DFT results

Task: estimate the DFT-r2SCAN result for a neutral Mg vacancy (next to 2 Ga and 10 Mg) in Mg14CrGa (P-6m2) (32-atom cell).
Answer: average DOS within approximately ±0.4 eV of the Fermi level 0.371 states/eV per atom, spin polarization around the Fermi energy -4.99 % and largest single-site spin moment (m_max) 4.211 Bohr magnetons

Q: What does DFT-r2SCAN give for Re replacing Mg (ReMg) (4-fold site) in Mg2SiO4 (#36) (1/12 substitution)?
A: The a is 2.775 Å, the unit-cell parameter b is 9.395 Å, the c is 9.591 Å, the mean dopant–neighbour distance over the 4 closest atoms is 2.047 Å and the volume change per atom is 3.003 %.

Q: What does DFT-HSE06 give for the (100) surface of AgCuAl2S4 (I-42m) (8.0 Å film)?
A: The calculated lowest direct band-gap energy E_dir is 1.944 eV.

Q: What does r2SCAN+SOC give for a neutral Zr vacancy (VZr) in Zr2N (#164) (supercell of 27 atoms)?
A: The average DOS within approximately ±0.4 eV of the Fermi level is 0.705 states/eV per atom.

Q: What does M06-SX give for Nb replacing Cd (NbCd) in zinc-blende CdTe (with 25% niobium) (remark: doubtful: the moment doesn't fit the electron count, so bands are partly filled on this k-mesh)?
A: The calculated largest gap near E_F is 0.617 eV, the calculated electronic gap between occupied and empty levels is 0.000 eV, the total spin magnetic moment of the cell is 2.75 Bohr magnetons and the largest single-site spin moment (m_max) is 1.959 Bohr magnetons.
In the lab, undoped CdTe (F-43m) shows a band gap of 1.56 eV (0 K).

Task: estimate the DFT-HSE06 result for a (100)-oriented surface of Sr2CuO2ClI (#107) (7.9 Å thick film) (remark: doubtful: it includes the strain energy of another functional's geometry).
Answer: surface energy γ 0.65 J/m²

Q: What does DFT-HSE06 give for a (001)-oriented surface of TiAu2Zn2 (#63) (4.3 Å thick film)?
A: The average DOS within approximately ±0.2 eV of the Fermi level is 0.389 states/eV per atom.

Task: estimate the DFT-PBEsol result for Mg3Y3RhPd2 (P31m).
Answer: average DOS within approximately ±0.4 eV of the Fermi level 0.705 states/eV per atom